r²SCAN gives the Zr₄MnCu (100) surface (P4/mcc) an E_surf of 1.7 J/m2.